Formula	Case	Method	Remark	⁶⁷Zn quadrupole coupling constant (C_Q) [MHz]
amorphous 2:1:3 indium-gallium-zinc oxide	Zn atom (bonded to 4 O at 1.92 to 2.13 Å) (the higher in coupling of 2 such), quenched sample no. 2, free of defects	HSE06 on r2SCAN geometries	such values missed their lab check; a learned potential made the glass	22.6
InGaZnO4 (amorphous, low density, 5.53 g/cm³)	Zn atom (bonded to 4 O at 1.91 to 2.03 Å) (the lower in coupling of 2 such), quenched sample no. 1, free of defects	r2SCAN with semicore states	such values missed their lab check; a learned potential made the glass	-23.4
amorphous 3:1:1 indium-gallium-zinc oxide	Zn atom (bonded to 4 O; 3.43 Å from the defect) at an O vacancy (charge 0; the missing O was bonded to 1 In and 3 Zn; nearest metals In at 1.2 Å, Zn at 2.0 Å, Zn at 2.4 Å, Zn at 2.8 Å and Zn at 3.3 Å)	HSE06 on r2SCAN geometries	such values missed their lab check; a learned potential made the glass	41.4
non-crystalline In-Zn oxide of metal composition In:Zn = 1:5	Zn atom (bonded to 4 O; 3.38 Å from the defect) at an O vacancy (charge 0; the missing O was bonded to 3 In; nearest metals In at 1.8 Å, In at 1.9 Å, In at 2.3 Å, Zn at 3.1 Å and Zn at 3.2 Å)	LAK on r2SCAN geometries	such values missed their lab check; a learned potential made the glass	26.4